(10-11) Hf2N2Se surface [P-3m1], 5.6 Å film
functional: r²SCAN
vacuum work function: 3.2 eV

(11-20) HfTiCN surface [R3m], 4.7 Å film
functional: PBE
vacuum work function: 3.2 eV

Ag, film, in (001) orientation,, about 12 Å thick, with Au for the outermost Ag
functional: r²SCAN
vacuum work function: 5.0 eV

(110) Al2NiRu surface [P4/mmm], 8.4 Å film
functional: PBE
vacuum work function: 4.8 eV

(100) MoWN surface [I-4m2], 4.2 Å film
functional: PBEsol
vacuum work function: 4.2 eV

(010) Pt3Ge surface [C2/m], 11.7 Å film
functional: PBEsol
vacuum work function: 5.3 eV

(110) NbAs surface [I41md], 7.3 Å film
functional: PBEsol
vacuum work function: 4.1 eV

(10-11) GeSb2Te4 surface [R-3m], 3.7 Å film
functional: PW91
vacuum work function: 4.8 eV

(100) MoTi surface [Cmmm], 7.8 Å film
functional: PBEsol
vacuum work function: 3.7 eV

(100) ZnNaSb surface [P4/nmm], 11.0 Å film
functional: PBEsol
vacuum work function: 3.6 eV

(101) ThCr2Si2-type Rh2BaAs2 surface [I4/mmm], 7.7 Å film
functional: PBEsol
vacuum work function: 3.8 eV

Cs2PdPt2Se4 [Fmmm], (110) surface, 11.4 Å film
functional: r²SCAN
vacuum work function: 4.0 eV

NaTl, (110) film, about 8 Å thick, with Cd for the outermost Na
functional: LDA
vacuum work function: 4.2 eV

(100) Ni2GeSi surface [P21], 13.6 Å film
functional: r²SCAN
vacuum work function: 4.7 eV

(11-20) ZnSiN2 surface [R-3m], 4.2 Å film
functional: RPBE
vacuum work function: 4.0 eV

(100) Ca2Rb4CsAs3 surface [I4/mmm], 10.9 Å film
functional: PBE
vacuum work function: 2.1 eV